Simulation summary

According to DFT-r2SCAN, cubic calcium difluoride (started as Immm) has an energy relative to the fluorite phase of 0.01 meV atom⁻¹, a Poisson's ratio (Voigt–Reuss–Hill average) of 0.288, a polycrystalline longitudinal sound velocity of 6.862 km s⁻¹, a transverse sound velocity v$_t$ of the polycrystalline aggregate of 3.746 km s⁻¹ and an elastic-constant Debye temperature T$_D$ of 522.4 K. Experimentally, CaF2 (Fm-3m) has a Poisson's ratio of 0.29 (fluorite, isotropic polycrystal average), a longitudinal speed of sound of 6.667 km/s (fluorite, 298 K, Hill average of single-crystal constants, pulse ultrasonic), a transverse speed of sound of 3.62 km/s (fluorite, isotropic polycrystal average) and a Debye temperature of 474 K (representative value).
According to PET-OMAD-S (machine-learned potential), cubic SrF2 (Fm-3m) (started as Pnma) (remark: doubtful: a label or description may not fit the structure that was computed) has an energy relative to the fluorite phase of 0.280 meV atom⁻¹.
According to DFT (LDA), plumbous fluoride (P4$_2$/mnm, no. 136) (remark: doubtful: it includes the strain energy of another functional's geometry) has an energy relative to the fluorite phase of 143.8 meV atom⁻¹.